{"compound": "tetragonal InAl₄N₄As", "space_group": "I4̄, No. 82", "method": "r2SCAN meta-GGA", "polycrystalline transverse sound velocity [km s⁻¹]": 4.398, "Debye characteristic temperature from elastic data [K]": 615.6}
{"compound": "monoclinic YAgAl", "space_group": "C2/m, No. 12", "method": "DFT (PBEsol)", "polycrystalline transverse sound velocity [km s⁻¹]": 2.611, "Debye characteristic temperature from elastic data [K]": 314.9}
{"compound": "Mn3Cu5", "space_group": "P2/m", "method": "DFT (PBEsol)", "polycrystalline transverse sound velocity [km s⁻¹]": 2.721, "Debye characteristic temperature from elastic data [K]": 398.1}
{"compound": "orthorhombic Al₂OTe₂", "space_group": "Imm2, No. 44", "method": "DFT (PBEsol)", "polycrystalline transverse sound velocity [km s⁻¹]": 1.865, "Debye characteristic temperature from elastic data [K]": 202.4}
{"compound": "orthorhombic Li₃AgI₄", "space_group": "Amm2, No. 38", "method": "DFT (PBEsol)", "polycrystalline transverse sound velocity [km s⁻¹]": 1.106, "Debye characteristic temperature from elastic data [K]": 116.9}
{"compound": "YScTl2Se4", "space_group": "P2/m", "method": "DFT (PBEsol)", "polycrystalline transverse sound velocity [km s⁻¹]": 2.014, "Debye characteristic temperature from elastic data [K]": 223.7}
{"compound": "orthorhombic BaAu₂HfSe₄", "space_group": "I222, No. 23", "method": "DFT (PBEsol)", "polycrystalline transverse sound velocity [km s⁻¹]": 0.968, "Debye characteristic temperature from elastic data [K]": 108.2}
{"compound": "monoclinic PdInF₆", "space_group": "P2/c, No. 13", "method": "PET-MAD-S 1.6 (machine-learned potential)", "polycrystalline transverse sound velocity [km s⁻¹]": 2.170, "Debye characteristic temperature from elastic data [K]": 298.2}